Computed values

Task: estimate the rev-vdW-DF2 result for MoCl5(a) → MoCl4(a) + Cl(a) on the Mo(321) surface with a preadsorbed boron density of 16.2 atoms/nm² (surface cell area 1.11 nm²) (remark: this method missed its lab check on clean surfaces' barriers; the search may have missed a lower arrangement of the layer).
Answer: transition-state energy referenced to the vapor-phase reactant -4.04 eV